Simulation summary

SevenNet-l3i5 (machine-learned potential) gives Hf3SiO8 in Immm an enthalpy of mixing ΔH_mix from the P42/mnm end members HfO2 and SiO2 of 94.59 meV per atom.